{"formula": "shorted capacitor of wurtzite Al0.67Sc0.33N (0001) on Pt(111) and under Hf-ended HfN(111)", "case": "8 cation planes thick, ordered alloy with zigzag chains of the rarer cation, fcc Pt and rock-salt HfN strained to fit the film, abrupt single-domain model", "xc": "RPBE on r2SCAN+rVV10 geometries", "remark": "not checked against measurements", "energy of the up-polarized state relative to the down-polarized state [J/m^2]": 2.50}
{"formula": "amorphous mixed oxide of indium, gallium and zinc in the atomic proportions 2:1:3", "case": "In atom (bonded to 6 O at 2.06 to 2.31 Å), quenched, defect-free, sample ID 6", "xc": "HSE06 on r2SCAN geometries", "remark": "such values missed their lab check, which had only other elements; a learned potential made the glass", "¹¹⁵In C_Q [MHz]": -174}
{"formula": "HCO on Ru(0001) with 3.1 Me-amd nm⁻² preadsorbed", "case": "1.59 nm² cell, Me-amd: N,N'-dimethylacetamidinate", "xc": "r2SCAN+rVV10//rev-vdW-DF2", "remark": "the same calculation in rev-vdW-DF2 missed its lab check on clean surfaces; an adsorbed state may be short-lived; the clean surface's cell may differ in width", "adsorption energy penalty vs. the clean surface (positive = weaker binding) [eV]": 0.15}
{"formula": "α-cristobalite SiO2(101) with 4.9 single silanols per nm²", "case": "reaction O-SnI3* + H2O → O-SnI2(OH)* + HI (co-reactant's ligand exchange; following O-H* + SnI4 → O-SnI3* + HI; the grafted Sn is bonded to one O of the surface), 1.63 nm² cell", "xc": "transition-state theory on HSE06-D3(BJ)//r2SCAN+rVV10 with a CCSD(T) cluster correction", "remark": "r2SCAN+rVV10 missed its lab check on barriers; the products lie above the transition state; the saddle may be that of another motion", "log10 of the pseudo-first-order rate constant (s⁻¹) for reaction of a free site with the gas at 1 Torr and 100 °C": -6.8, "log10 of the pseudo-first-order rate constant (s⁻¹) for reaction of a free site with the gas at 1 Torr and 200 °C": -5.3, "log10 of the pseudo-first-order rate constant (s⁻¹) for reaction of a free site with the gas at 1 Torr and 300 °C": -4.3, "log10 of the pseudo-first-order rate constant (s⁻¹) for reaction of a free site with the gas at 1 Torr and 400 °C": -3.6, "lg(k/s⁻¹) for passage over the barrier from the adsorbed state at 100 °C": -3.8, "lg(k/s⁻¹) for passage over the barrier from the adsorbed state at 200 °C": -0.5}
{"formula": "zincblende InP", "sg": "F-43m, cubic", "case": "sulfur-vacancy pair (S_{P}–V_{P}), charge +1, spin 1/2, about C1 symmetry, nucleus: P with 4 In at 2.54 to 2.56 Å, 2.56 Å from the atom with the most spin", "xc": "r2SCAN on HSE06 geometries", "remark": "this charge is never the stable one", "Voronoi spin population of the atom [electrons]": 0.080}
{"formula": "amorphous mixed oxide of indium, gallium and zinc in the atomic proportions 3:2:1", "case": "In atom (bonded to 5 O; to 6 O without the defect; 2.77 Å from the defect) at an O vacancy holding two H (charge 0; as two H on metals; the missing O was bonded to 2 In, 1 Ga and 1 Zn; nearest metals Zn at 1.7 Å, Ga at 2.0 Å, In at 2.8 Å, In at 2.8 Å and In at 3.2 Å)", "xc": "r²SCAN", "remark": "not checked against measurements; a learned potential made the glass; includes a lasting rearrangement of the glass; with the core hole its sign may differ", "initial-state In 1s core-level shift (CLS) from the mean In binding energy in the defect-free film [eV]": 0.93, "In 1s BE shift (initial state only, same atom, defective minus pristine) [eV]": 0.62}
{"formula": "C dangling bond (backed by three Si, a C adatom over a second-layer C) with added F near the interface of SiO2 on the polar faces of 4H-SiC (model 2)", "case": "0.4 Å into a-SiO2 from interface 1 (a-SiO2 on Si-face (0001) 4H-SiC)", "xc": "HSE", "remark": "one site in one model; the site was built around H, so may be tight; a lower structure may be missing; not checked against measurements", "fluorine binding energy (positive when bound, relative to the free atom) for a charge-conserving reaction at q = 0 [eV]": 4.78, "E_bind relative to an isolated F atom (Fermi energy at the 4H-SiC VBM, positive for exothermic binding) [eV]": 2.25, "E_bind(F) (isolated-atom reference, exothermic positive, EF at midgap of 4H-SiC) [eV]": 3.82, "F binding energy Eb (free-atom reference, positive if bound, EF at the 4H-SiC CBM) [eV]": 4.78}
{"formula": "the gas-phase protolysis NbHF4 + H2 → NbH2F3 + HF", "xc": "ωB97X-D3(BJ)", "bond length r(Nb–F) (reactant 1, reacting bond) [Å]": 1.86, "Mayer bond order of the reacting Nb-F bond in the first reactant": 0.95, "q_Hirshfeld(Nb) in the first reactant [e]": 1.05, "bond length r(H–H) for the reacting bond of reactant 2 [Å]": 0.76, "Mayer bond order of the reacting H–H bond in the second reactant": 1.00}